First-principles data

HSE06 ΔSCF on r²SCAN+rVV10 geometries run on HfO2(-111) (monoclinic, fluorinated, F coverage 18.3 nm⁻²), surface Hf atom (bonded to 4 O and 4 F; 2.4 Å below the adsorbate-free surface's top heavy atom; one of 3 alike) beside intact adsorbed Ta(NMe2)5, coverage 0.76 per nm² (remark: its lab check passed, but had no case like this; the surface is metastable, as it has a lower form; its calibration, in a metal, may not carry over; a bond of the surface opens; less sure, as electrons probably drifted into a level that the hole pulls down; less sure for a transition metal in a compound) finished: BE(Hf 4f7/2) relative to E_vac of the surface prior to adsorption (single-line experimental calibration) = 24.69 eV